Within r2SCAN+rVV10, an O vacancy near the interface of amorphous SiO2 on single-layer MoS2 (2.5 Å into the amorphous SiO2 from interface 1, total charge 0, reaction: Si-Si + H2O → Si-OH + H-Si) (remark: one path at one site in one model; not checked against measurements) is found to have a saddle-point energy relative to the neutral site and H2O at infinite separation of 0.44 eV and an energy of the final state with respect to the neutral site plus free H2O of -2.92 eV.
Within r2SCAN+rVV10, a regular Si-N bond near the interface of Si3N4 on Si(001) (0.5 Å into the Si from interface 1, total charge 0, reaction: Si-N + H2O → Si-OH + H-N) (remark: one path at one site in one model; not checked against measurements) is found to have a saddle-point energy relative to the neutral site and H2O at infinite separation of 0.43 eV and an energy of the final state with respect to the neutral site plus free H2O of -0.17 eV.